First-principles data

Pb2FeBiO6 (Fm-3m) by LAK -> net magnetization 0.50 μB per atom